| Crystal | Case | Theory | Remark | Result |
|---|---|---|---|---|
| adsorbate-free Cu(111) | Br atom (bonded to 3 Cu of the surface; one of 2 alike) of reacted GaBr3 (split into BrGa (on Cu) and 2 × Br (on Cu)), adsorbed at an areal density of 1.14/nm² | RPBE ΔSCF on r²SCAN+rVV10 geometries | its lab check passed, but had no case like this; other products may be lower | Br 3d5/2 BE (vs. E_F, one-point calibration to experiment) 68.79 eV |
| SiO2 on Si3N4 | added Br atom (bonded to 1 Si at 2.19 Å; 1.0 Å into the amorphous SiO2 from the interface) at a Si dangling bond (backed by two N and one O) with added Br (charge 0; 0.2 Å into the amorphous SiO2 from the interface) in a stack | PBEsol ΔSCF on HSE06 geometries | atoms' shifts narrowly missed their lab check; one small model of the interface | XPS binding energy of Br 3d5/2 from the valence-band edge of amorphous Si3N4, with single-line calibration to experiment 68.70 eV |
| bare (11-20) face of 4H-SiC | Br atom (bonded to Si of the surface) of reacted HBr (split into Br (on Si) and H (on C)), adsorbed at an areal density of 0.93/nm² | HSE06 ΔSCF on r²SCAN+rVV10 geometries | its lab check passed, but had no case like this; other products may be lower | E_B(Br 3d5/2) (adsorbate-free surface E_vac = 0, calibrated to one experimental line) 74.13 eV |